Computed values

compound	symmetry	theory	result
pyrochlore yttrium pyrogermanate	-	an optimally tuned hybrid (PBE-based, with a spin-orbit correction)	calculated difference between the minimum direct gap and the fundamental gap with the optimally tuned hybrid functional 0.10 eV
ordered Ta0.5Nb0.5Si2	Amm2	r2SCAN+rVV10	E_form -0.35 eV atom⁻¹
niobium nitride Nb2N3	Pnma	r²SCAN	shear modulus 150 GPa; modulus of elasticity 390 GPa
rubidium titanium chloride Rb5Ti24Cl29	C2/m	r2SCAN+rVV10	Wulff-averaged surface energy 0.26 J m⁻²; area fraction of the dominant facet family in the Wulff shape 75 %; equilibrium morphology flatness 5.7; elongation of the crystal's equilibrium form 1.11; 5 nm particle formation energy -1.492 eV atom⁻¹